Computed values

rhombohedral AlZn₂AgAu₄ (R3̄m, No. 166), neutral Au vacancy (8-fold site), supercell of 32 atoms / BEEF-vdW / density of states within about 0.4 eV of the Fermi level: 0.277 states/eV per atom
trigonal Ag₃FrS₂ (P3̄m1, No. 164), neutral S vacancy, 36-atom supercell, elemental reference states / HSE (remark: doubtful: it includes the strain energy of another functional's geometry) / defect formation energy: 2.2 eV